Computed values

Calculations on rutile (TiO₂) (+4.5% uniaxial strain along [110]) with r²SCAN yield a strain energy of 23.93 meV per atom and a longitudinal stress in uniaxial tension (+) or compression (−) of 16.22 GPa.
With Tersoff (force field), we obtain for rhombohedral Si₆C [No. 160] (-2.25% uniaxial strain along [11-20], other dimensions held) a strain energy of 5.576 meV per atom and a longitudinal stress in uniaxial tension (+) or compression (−) of -4.768 GPa.
With GFN1-xTB (tight binding), we obtain for zinc-blende CuCl [F-43m] (+2% uniaxial strain along [001]) a strain energy of 0.544 meV per atom and a longitudinal stress in uniaxial tension (+) or compression (−) of 0.426 GPa.
Calculations on FeB-type TiSi (+2.4% shear strain between [010] and [100]) with PET-OMAD-S (machine-learned potential) yield a strain energy of 3.613 meV per atom and a τ_shear of 3.339 GPa.
Calculations on an ultrathin sheet of ordered MoS₁.₅Se₀.₅ (+0.5% biaxial strain in its plane) with GGA-PBE yield a strain energy of 0.556 meV per atom and an avg. in-plane σ2D (tension > 0) of 0.761 N/m.
Calculations on GaB5As6 [Pmm2] (-3% uniaxial strain along [001], other dimensions held) with r²SCAN yield a strain energy of 10.72 meV per atom and a longitudinal stress in uniaxial tension (+) or compression (−) of -7.634 GPa.
Calculations on rhombohedral PbCsCl₃ [No. 160] (+0.5% biaxial strain in the (0001) plane) with GGA-PBEsol yield a strain energy of 0.083 meV per atom and a direction-averaged in-plane stress σip (positive for tension) of 0.108 GPa.
Calculations on Ba2ZrTiO6 [P4/mmm] (+2.4% shear strain between [100] and [001]) with rigid-ion Morse (force field) yield a strain energy of 2.530 meV per atom and a τ_shear of 2.441 GPa.